Simulation summary

## FeNiAs in P-62m, Co-for-Ni substitution, substituted fraction x = 1/9
r2SCAN meta-GGA results
remark: not the ground state
density of electronic states g(E) within roughly 0.4 eV on either side of the Fermi level: 0.599 states/eV per atom
DOS spin polarization near EF: -24.26 %
total magnetic moment per cell: 24.72 Bohr magnetons
highest spin moment of any atom: 2.873 Bohr magnetons

## K₂RuF₆ in P-3m1, neutral K vacancy, calculated in a cell of 27 atoms
DFT-LDA results
density of electronic states g(E) within roughly 0.4 eV on either side of the Fermi level: 0.458 states/eV per atom
DOS spin polarization near EF: -99.01 %
total magnetic moment per cell: 7 Bohr magnetons
highest spin moment of any atom: 1.615 Bohr magnetons

## Zr₂CrTi₃ in P6₃/mmc
TM results
density of electronic states g(E) within roughly 0.4 eV on either side of the Fermi level: 1.411 states/eV per atom

## ZrTi₂N₃ in P-3m1, O-for-N substitution (site 4 of 4), substituted fraction x = 1/24
DFT-LDA results
density of electronic states g(E) within roughly 0.4 eV on either side of the Fermi level: 0.383 states/eV per atom

## Ta₂Mo₃ in P4/mmm
HSE06 hybrid DFT results
density of electronic states g(E) within roughly 0.4 eV on either side of the Fermi level: 0.515 states/eV per atom

## CrTa2NbC4 in R3m
r2SCAN+rVV10 results
density of electronic states g(E) within roughly 0.4 eV on either side of the Fermi level: 0.307 states/eV per atom
DOS spin polarization near EF: 0.30 %
highest spin moment of any atom: 2.234 Bohr magnetons

## Pt5SnP in P4/mmm, Ir substituting for Pt (11-fold site), 1 in 20
HSE12 results
density of electronic states g(E) within roughly 0.4 eV on either side of the Fermi level: 0.224 states/eV per atom

## TaNbCo8Al2 in P3m1, neutral Co vacancy (site 2 of 4), 36-atom cell
DFT (PBEsol) results
density of electronic states g(E) within roughly 0.4 eV on either side of the Fermi level: 1.205 states/eV per atom
DOS spin polarization near EF: -19.45 %
total magnetic moment per cell: 11.47 Bohr magnetons
highest spin moment of any atom: 1.101 Bohr magnetons

## Sb₃Te₂ in R-3m
r2SCAN meta-GGA results
density of electronic states g(E) within roughly 0.4 eV on either side of the Fermi level: 0.486 states/eV per atom

## Ca2TaPt3Si4 in P-4m2, neutral Si vacancy (site 1 of 3), 40-atom cell
r2SCAN+rVV10+SOC results
density of electronic states g(E) within roughly 0.4 eV on either side of the Fermi level: 0.395 states/eV per atom

## Ti₂Rh in I4/mmm, Pd-for-Rh substitution, substituted fraction x = 1/9
TM results
density of electronic states g(E) within roughly 0.4 eV on either side of the Fermi level: 0.638 states/eV per atom

## Sc₄GeN₃ in P6₃/mmc, Pb-for-Ge substitution, substituted fraction x = 1/6
HSE06 hybrid DFT results
density of electronic states g(E) within roughly 0.4 eV on either side of the Fermi level: 0.162 states/eV per atom

## ZrTaC₂ in P3m1, neutral C vacancy (site 3 of 6), calculated in a cell of 36 atoms
MS-PBEl results
density of electronic states g(E) within roughly 0.4 eV on either side of the Fermi level: 0.229 states/eV per atom

## Pd₆Cu₂Ge in P-62m, neutral antisite Cu on the Pd sublattice (13-fold site), calculated in a cell of 27 atoms
r2SCAN meta-GGA results
density of electronic states g(E) within roughly 0.4 eV on either side of the Fermi level: 0.475 states/eV per atom

## Ag2CuSbS4 in I-42m
r2SCAN+SOC results
density of electronic states g(E) within roughly 0.4 eV on either side of the Fermi level: 0.177 states/eV per atom

## SrCu₃O₄ in Pm-3n
DFT (PBEsol) results
density of electronic states g(E) within roughly 0.4 eV on either side of the Fermi level: 0.418 states/eV per atom